Simulation summary

According to DFT-r2SCAN, a twin boundary on the (41-53) plane of WC-type TaN (remark: not checked against measurements; a lower structure may exist) has a γ_GB of 3.123 J/m2 and an area-normalized excess volume of 0.77 angstrom.